First-principles data

## ZnNiGeO4 (space group No. 63), substitutional F on the O site (3-fold site), 12.5% F
PBEsol+U results
remark: not the ground state; doubtful: the moment doesn't fit the electron count, so bands are partly filled on this k-mesh
net spin magnetization integrated over the cell: 3.125 μ_B
maximum local spin moment: 1.755 μ_B

## HfCo4Ga3 (space group P4/mmm), W substituting for Hf, 1 in 4
r²SCAN results
a-axis lattice constant: 4.135 Å
length of lattice vector c: 5.815 Å
average nearest-neighbor distance at the 14-coordinate dopant site: 2.683 Å
relative change in mean atomic volume: 0.444 %

## Sc4PSe2S (space group P2/m)
HSE06 results
electronic DOS in a window of about ±0.4 eV centered on the Fermi energy: 0.360 states/eV per atom

## Pb7S3Se4 (space group No. 8), neutral native Pb interstitial, 42-atom cell
LAK results
calculated max. energy gap near EF: 0.602 eV
calculated gap between the highest occupied and lowest unoccupied levels: 0.146 eV